Calculated properties

Crystal & Functional & Remark & Reaction energy ΔE for host + Ta(s) → Ta-substituted host + Cu(s) [eV] & Energy change on moving the impurity to this site from an equivalent site 3.7 Å below the surface [eV] \\
\hline
(110) face of copper with one tantalum atom incorporated substitutionally in its first atomic layer & rev-vdW-DF2 & this method missed its lab check on pure metals & 2.17 & 0.98 \\